With r2SCAN meta-GGA, we obtain for orthorhombic Al1 As4 K2 Li2 Nb1 in #21 a magnetic moment of 0.0 Bohr magnetons per atom. Calculations on TlSiTe2 in P-421c with r2SCAN+rVV10 yield a magnetic moment of 0.0 Bohr magnetons per atom. Calculations on the (001) surface plane of tetragonal Co2 Hf1 Si2 in #139 (treated as non-magnetic) with r2SCAN meta-GGA yield an E$_{vac}$ − E$_{F}$ of 3.7 eV. Calculations on triclinic O17 Se2 U2 V2 in #2 with r2SCAN+rVV10 yield a V/N of 15 Å3/atom.